## a-InGaZnO4, O atom (bonded to 1 In, 1 Ga and 1 Zn; 3.90 Å from the defect) at interstitial H (charge +1; as a hydroxyl; nearest metals Zn at 2.5 Å, Ga at 2.5 Å, In at 2.6 Å, Zn at 2.6 Å and In at 2.9 Å)
LAK on r²SCAN geometries results
remark: such values missed their lab check; a learned potential made the glass; includes a lasting rearrangement of the glass; the sign means little, as η is near 1
¹⁷O QCC (C_Q): 3.34 MHz

## clean (001)-oriented C54 TiSi2 surface, surface Ti atom (bonded to 8 Si, and to 5 C of the adsorbate; 0.5 Å above the adsorbate-free surface's top heavy atom) beside intact adsorbed CoCp2, coverage 0.64 per nm²
r²SCAN ΔSCF on r²SCAN+rVV10 geometries results
remark: its lab check passed, but had no case like this; the thin slab distorts; the surface is metastable, as it has a lower form; partly dissociated, with a bond stretched by over 18%; its calibration, in a metal, may not carry over
Ti 2p3/2 core-level binding energy (CLBE, Fermi-level reference, aligned to one measured peak): 454.40 eV

## gas-phase abstraction Ru(cymene)(tmm) + CH3 → Ru(cyclo[C(C(CH3)2)CHCHC(CH3)CHCH])(tmm) + CH4, cymene: p-cymene, tmm: trimethylenemethane
ωB97X-D3(BJ) results
distance between the C and H atoms of the reacting bond in the first reactant: 1.10 Å
Mayer bond order (MBO) of the reactive C–H bond in the first reactant: 0.92
q_Hirshfeld(Ru) in the first reactant: 0.34 e
Hirshfeld charge of the reaction-site C atom in the first reactant: -0.03 e

## the reaction CH3O* → HCHO* + H* on W(110)
rev-vdW-DF2 results
stretched C-H bond length in the TS geometry (bond breaking): 1.50 Å
ν‡ (magnitude of the imaginary frequency, fixed slab): 982 cm^-1
net QTAIM charge on the adsorbate in the transition state: -0.88 e
ΔZPE‡ (forward): -0.17 eV